First-principles data

## B4 zinc(II) oxide, copper on the zinc site complexed with an oxygen monovacancy, charge +2, spin 1/2, about Cs symmetry, nucleus: Zn with 4 O at 1.95 to 1.97 Å, 3.33 Å from the atom with the most spin, mean of 2 alike
r2SCAN on HSE06 geometries results
eQV_zz/h (⁶⁷Zn): -4.25 MHz
Voronoi spin population of the atom: 0.002 electrons

## InGaZnO4 (P2/m), W on In's site next to a vacancy of Ga, Ga and Zn ordered in rows, charge +1, spin 1/2, on the In site with 6 O at a mean 2.19 Å, about C1 symmetry, nucleus: Zn with 4 O at 1.95 to 2.00 Å, 1.96 Å from the atom with the most spin
r2SCAN on HSE06 geometries results
remark: not fully relaxed
eQV_zz/h (⁶⁷Zn): -8.62 MHz
Voronoi spin population of the atom: 0.019 electrons